First-principles data

isolated Cs⁰–Ta⁰ atom pair, lowest-energy electronic solution found, vs. two non-interacting atoms by scalar-relativistic ωB97M-V (remark: not checked against measurements; lacks spin-orbit coupling, which matters here) -> interaction potential at an internuclear distance of 1.2 Å 140.1 eV, interaction potential at an internuclear distance of 1.3 Å 95.76 eV, interaction potential at an internuclear distance of 1.4 Å 65.03 eV, interaction potential at an internuclear distance of 1.5 Å 44.03 eV, interaction potential at an internuclear distance of 1.6 Å 29.90 eV, interaction potential at an internuclear distance of 1.8 Å 13.70 eV
gas-phase dissociative electron attachment e⁻ + NEt2 → NEt⁻ + C2H5, parent molecule: diethylaminyl radical by ωB97M-V//ωB97X-D3(BJ) (remark: not checked against measurements) -> thermochemical threshold at 0 K 2.92 eV
the gas-phase reaction HfCp2Cl2 + SiH3NHSiH3 → Hf(N(SiH3)2)CpCl2 + CpH, second reactant: a molecular model of an imide bridge; surface modeled: silicon nitride by ωB97X-D3(BJ) -> singlet TS entropy relative to isolated reactants (T = 298 K, p = 1 bar) -211.1 J/(mol K), ΔZPVE from the separated reactants to the singlet TS -7.1 kJ/mol
substrate-free 1L 2H-MoTe2 containing an intralayer Cu interstitial by dielectric-dependent range-separated hybrid r2SCAN (remark: such values missed their lab check) -> (1+/0) charge transition level above the VBM 0.78 eV, (1+/0) charge transition level below the CBM 1.13 eV, charge-state transition energy E(+1/0) on the absolute vacuum scale -4.62 eV, (0/1−) charge transition level above the VBM 1.36 eV, (0/1−) charge transition level below the CBM 0.54 eV, charge-state transition energy E(0/-1) on the absolute vacuum scale -4.04 eV
wurtzite gallium nitride (P6_3mc), interstitial fluorine, charge -1, C3v symmetry, local vibrational mode: the 3rd highest of 4 found about its light atoms, 2-fold degenerate, in a phonon gap by HSE06 at r2SCAN's lattice (remark: its lab check passed, but had no case like this; further local modes may be missing) -> vibrational frequency in the harmonic approximation 402 cm-1
amorphous mixed oxide of indium, gallium and zinc in the atomic proportions 2:1:1, In atom (bonded to 5 O at 2.07 to 2.19 Å), quenched, defect-free, sample ID 5 by HSE06 on r2SCAN geometries (remark: such values missed their lab check, which had only other elements; a learned potential made the glass; the sign means little, as η is near 1) -> nuclear quadrupole interaction constant C_Q(¹¹⁵In) -216 MHz
monoclinic hafnia (P2_1/c), interstitial hydrogen complexed with lanthanum on the hafnium site, charge +1, spin 1/2, about C1 symmetry, nucleus: Hf with 7 O at 2.00 to 2.32 Å, 2.1 Å from the atom with the most spin by PBEsol on HSE06 geometries (remark: the isotropic part lacks core polarization) -> isotropic hyperfine coupling constant of ¹⁷⁷Hf -15.2 MHz, ¹⁷⁷Hf dipolar HFC A_dip (A∥ = A_iso + 2A_dip) -1.06 MHz
Si(nPr)(OMe)3 adsorbed on α-cristobalite SiO2(101) with 4.9 single silanols per nm², molecular adsorption, coverage 0.61 nm⁻² by r2SCAN+rVV10 -> Q_Bader(adsorbate), net 0.06 e, ΔE_vac on adsorption -0.83 eV